HSE06 on r2SCAN geometries gives an O atom (bonded to 2 In, 1 Ga and 1 Zn at 1.96 to 2.18 Å) in amorphous InGaZnO4 (defect-free, quenched sample 7) (remark: such values missed their lab check; a learned potential made the glass) a ¹⁷O quadrupolar coupling constant C_Q of -2.43 MHz. DFT (r2SCAN) gives an O atom (bonded to 1 Ga and 3 Zn; 3.61 Å from the defect) at an O vacancy (charge +2; the missing O was bonded to 1 Ga and 2 Zn; nearest metals Ga at 1.8 Å, Zn at 2.1 Å, Zn at 2.2 Å, Ga at 3.2 Å and Zn at 3.5 Å) in amorphous Ga-Zn oxide (Ga:Zn = 1:1) (remark: such values missed their lab check; a learned potential made the glass) a ¹⁷O quadrupolar coupling constant C_Q of 3.45 MHz and a η (EFG) of 0.60. LAK on r2SCAN geometries gives an O atom (bonded to 2 In and 1 Ga; to 3 In and 1 Ga without the defect; 1.73 Å from the defect) at interstitial H (charge +1; as a hydroxyl; nearest metals Zn at 2.5 Å, In at 2.6 Å, In at 2.7 Å, In at 3.1 Å and Ga at 3.2 Å) in amorphous phase of In-Ga-Zn-O with 5:1:6 cation stoichiometry (remark: such values missed their lab check; a learned potential made the glass) a ¹⁷O quadrupolar coupling constant C_Q of 1.93 MHz. DFT (r2SCAN) predicts that an O atom (bonded to 2 In and 1 Zn; 2.62 Å from the defect) at interstitial H (charge -1; as H on metal; nearest metals In at 1.9 Å, In at 1.9 Å, Zn at 2.7 Å, In at 3.2 Å and In at 3.3 Å) in amorphous In-Ga-Zn oxide (In:Ga:Zn = 3:2:1) (remark: such values missed their lab check; a learned potential made the glass; usually not the lowest form at this charge) has a ¹⁷O quadrupolar coupling constant C_Q of 3.26 MHz and a η (EFG) of 0.34. r2SCAN with semicore states gives an O atom (bonded to 1 In, 1 Ga and 1 Zn at 1.86 to 2.24 Å) in amorphous In-Ga-Zn oxide (In:Ga:Zn = 1:2:1) (defect-free, quenched sample 3) (remark: such values missed their lab check; a learned potential made the glass) a ¹⁷O quadrupolar coupling constant C_Q of 4.96 MHz. DFT (r2SCAN) gives an O atom (bonded to 2 In, 1 Ga and 1 Zn; 2.79 Å from the defect) at an O vacancy (charge 0; the missing O was bonded to 1 In, 1 Ga and 2 Zn; nearest metals Zn at 1.6 Å, In at 1.9 Å, Zn at 2.3 Å, Ga at 2.5 Å and Zn at 3.2 Å) in amorphous phase of In-Ga-Zn-O with 1:1:2 cation stoichiometry (remark: such values missed their lab check; a learned potential made the glass; it may ionize in a larger cell; includes a lasting rearrangement of the glass) a ¹⁷O quadrupolar coupling constant C_Q of -4.17 MHz and a η (EFG) of 0.61. HSE06 on r2SCAN geometries predicts that an O atom (of a hydroxyl; neighbours Zn at 2.02 Å (which has 4 O), Zn at 2.09 Å (4 O), In at 2.27 Å (5 O); H at 0.982 Å; 0.98 Å from the defect) at an O vacancy holding two H (charge +2; as one H on metal and a hydroxyl; the missing O was bonded to 1 In and 3 Zn; nearest metals Zn at 1.9 Å, Zn at 2.0 Å, Zn at 2.4 Å, In at 2.6 Å and Ga at 3.1 Å) in amorphous phase of In-Ga-Zn-O with 1:1:4 cation stoichiometry (remark: such values missed their lab check; a learned potential made the glass) has a ¹⁷O quadrupolar coupling constant C_Q of -5.48 MHz and a η (EFG) of 0.13. HSE06 on r2SCAN geometries predicts that an O atom (bonded to 1 In and 3 Zn; 3.38 Å from the defect) at an O vacancy (charge 0; the missing O was bonded to 4 Zn; nearest metals Zn at 1.5 Å, Zn at 1.8 Å, Zn at 2.0 Å, Zn at 2.4 Å and Zn at 3.2 Å) in amorphous indium zinc oxide with an atomic In:Zn ratio of 1:5 (remark: such values missed their lab check; a learned potential made the glass) has a ¹⁷O quadrupolar coupling constant C_Q of -2.29 MHz. DFT (r2SCAN) gives an O atom (bonded to 2 In and 2 Ga at 1.90 to 2.39 Å) in amorphous indium gallium oxide with an atomic In:Ga ratio of 1:1 (sample 2, generated by quenching, no defect introduced) (remark: such values missed their lab check; a learned potential made the glass) a ¹⁷O quadrupolar coupling constant C_Q of 3.45 MHz and a η (EFG) of 0.25. DFT (r2SCAN) gives an O atom (bonded to 2 In and 1 Ga at 1.85 to 2.05 Å) in amorphous phase of In-Ga-Zn-O with 4:1:1 cation stoichiometry (sample 2, generated by quenching, no defect introduced) (remark: such values missed their lab check; a learned potential made the glass) a ¹⁷O quadrupolar coupling constant C_Q of 4.46 MHz and a η (EFG) of 0.13. LAK on r2SCAN geometries gives an O atom (bonded to 2 In, 1 Ga and 1 Zn at 1.86 to 2.30 Å) in amorphous In-Ga-Zn oxide (In:Ga:Zn = 3:1:2) (defect-free, quenched sample 7) (remark: such values missed their lab check; a learned potential made the glass) a ¹⁷O quadrupolar coupling constant C_Q of 2.55 MHz. DFT (r2SCAN) gives an O atom (bonded to 2 In and 1 Ga; 3.00 Å from the defect) at an O vacancy holding two H (charge +2; as one H on metal and a hydroxyl; the missing O was bonded to 2 In and 1 Ga; nearest metals Ga at 1.9 Å, In at 2.1 Å, In at 2.2 Å, Ga at 3.2 Å and Ga at 3.2 Å) in amorphous In-Ga-Zn oxide (In:Ga:Zn = 1:3:2) (remark: such values missed their lab check; a learned potential made the glass) a ¹⁷O quadrupolar coupling constant C_Q of 5.70 MHz and a η (EFG) of 0.81. HSE06 on r2SCAN geometries gives an O atom (bonded to 3 Ga; 2.80 Å from the defect) at an O vacancy holding one H (charge +1; as H on metal; the missing O was bonded to 3 Ga; nearest metals Ga at 1.7 Å, Ga at 1.9 Å, Ga at 2.1 Å, Ga at 3.3 Å and Ga at 3.4 Å) in Ga₂O₃ in the amorphous phase (remark: such values missed their lab check; a learned potential made the glass) a ¹⁷O quadrupolar coupling constant C_Q of 6.71 MHz. HSE06 on r2SCAN geometries predicts that an O atom (bonded to 1 In and 2 Ga; 3.79 Å from the defect) at an O vacancy holding one H (charge +1; as H on metal; the missing O was bonded to 2 In and 1 Zn; nearest metals In at 2.0 Å, Zn at 2.1 Å, In at 2.1 Å, Ga at 3.5 Å and In at 3.5 Å) in amorphous phase of In-Ga-Zn-O with 4:2:3 cation stoichiometry (remark: such values missed their lab check; a learned potential made the glass) has a ¹⁷O quadrupolar coupling constant C_Q of 3.48 MHz. LAK on r2SCAN geometries gives an O atom (bonded to 4 In; 2.54 Å from the defect) at an O vacancy holding two H (charge 0; as two H on metals; the missing O was bonded to 4 In; nearest metals In at 2.1 Å, In at 2.1 Å, In at 2.3 Å, In at 2.5 Å and In at 3.5 Å) in amorphous indium zinc oxide with an atomic In:Zn ratio of 1:1 (remark: such values missed their lab check; a learned potential made the glass; includes a lasting rearrangement of the glass; the sign means little, as η is near 1) a ¹⁷O quadrupolar coupling constant C_Q of 2.05 MHz. LAK on r2SCAN geometries gives an O atom (bonded to 2 In and 1 Ga; 2.90 Å from the defect) at interstitial H (charge -1; as a hydroxyl; nearest metals In at 2.6 Å, Ga at 2.7 Å, In at 2.8 Å, In at 2.9 Å and In at 2.9 Å) in amorphous phase of In-Ga-Zn-O with 2:2:1 cation stoichiometry (remark: such values missed their lab check; a learned potential made the glass; the structure isn't a minimum in HSE06; metals trap two of the electrons, and in HSE06 such forms are almost never as stable as charge +1; includes a lasting rearrangement of the glass) a ¹⁷O quadrupolar coupling constant C_Q of 4.49 MHz. r2SCAN with semicore states gives an O atom (bonded to 4 In at 2.06 to 2.32 Å) in amorphous indium gallium oxide with an atomic In:Ga ratio of 3:1 (sample 2, generated by quenching, no defect introduced) (remark: such values missed their lab check; a learned potential made the glass) a ¹⁷O quadrupolar coupling constant C_Q of 1.70 MHz. r2SCAN with semicore states gives an O atom (bonded to 3 In and 1 Zn at 1.98 to 2.31 Å) in amorphous indium zinc oxide with an atomic In:Zn ratio of 1:3 (sample 2, generated by quenching, no defect introduced) (remark: such values missed their lab check; a learned potential made the glass; the sign means little, as η is near 1) a ¹⁷O quadrupolar coupling constant C_Q of 1.60 MHz. HSE06 on r2SCAN geometries predicts that an O atom (bonded to 3 In; 3.96 Å from the defect) at interstitial H (charge -1; as a hydroxyl; nearest metals In at 2.6 Å, Ga at 2.7 Å, In at 2.7 Å, In at 2.7 Å and In at 2.8 Å) in amorphous In-Ga-Zn oxide (In:Ga:Zn = 10:1:1) (remark: such values missed their lab check; a learned potential made the glass; it may ionize in a larger cell; metals trap two of the electrons, and in HSE06 such forms are almost never as stable as charge +1) has a ¹⁷O quadrupolar coupling constant C_Q of 4.81 MHz. HSE06 on r2SCAN geometries gives an O atom (bonded to 4 In; 3.17 Å from the defect) at an O vacancy holding two H (charge +2; as one H on metal and a hydroxyl; the missing O was bonded to 4 In; nearest metals In at 2.0 Å, In at 2.1 Å, In at 2.7 Å, In at 2.8 Å and In at 3.8 Å) in In₂O₃ in the amorphous phase (remark: such values missed their lab check; a learned potential made the glass) a ¹⁷O quadrupolar coupling constant C_Q of 1.89 MHz. DFT (r2SCAN) predicts that an O atom (bonded to 4 In; 2.58 Å from the defect) at interstitial H (charge -1; as a hydroxyl; nearest metals In at 2.4 Å, In at 2.5 Å, In at 2.6 Å, Ga at 2.8 Å and In at 3.1 Å) in amorphous indium gallium oxide with an atomic In:Ga ratio of 2:1 (remark: such values missed their lab check; a learned potential made the glass; the structure isn't a minimum in HSE06; it may ionize in a larger cell; metals trap two of the electrons, and in HSE06 such forms are almost never as stable as charge +1) has a ¹⁷O quadrupolar coupling constant C_Q of -2.32 MHz and a η (EFG) of 0.55. LAK on r2SCAN geometries gives an O atom (neighbours Ga at 1.84 Å (which has 4 O), Ga at 1.93 Å (6 O), Ga at 1.93 Å (5 O); 3.26 Å from the defect) at an O vacancy (charge 0; the missing O was bonded to 1 In and 3 Ga; nearest metals Ga at 1.3 Å, In at 2.2 Å, Ga at 2.4 Å, Ga at 3.0 Å and In at 3.5 Å) in amorphous indium gallium oxide with an atomic In:Ga ratio of 1:5 (remark: such values missed their lab check; a learned potential made the glass; the sign means little, as η is near 1) a ¹⁷O quadrupolar coupling constant C_Q of -4.25 MHz and a η (EFG) of 0.92. HSE06 on r2SCAN geometries gives an O atom (bonded to 2 In and 2 Zn; 2.51 Å from the defect) at an O vacancy holding one H (charge +1; as H on metal; the missing O was bonded to 3 In and 1 Zn; nearest metals Zn at 1.8 Å, In at 2.1 Å, In at 2.3 Å, In at 2.6 Å and In at 3.4 Å) in amorphous indium zinc oxide with an atomic In:Zn ratio of 2:1 (remark: such values missed their lab check; a learned potential made the glass) a ¹⁷O quadrupolar coupling constant C_Q of 3.43 MHz. r2SCAN with semicore states gives an O atom (bonded to 1 Ga and 3 Zn at 1.83 to 2.32 Å) in amorphous gallium zinc oxide with an atomic Ga:Zn ratio of 5:1 (sample 1, generated by quenching, no defect introduced) (remark: such values missed their lab check; a learned potential made the glass; the sign means little, as η is near 1) a ¹⁷O quadrupolar coupling constant C_Q of 3.70 MHz.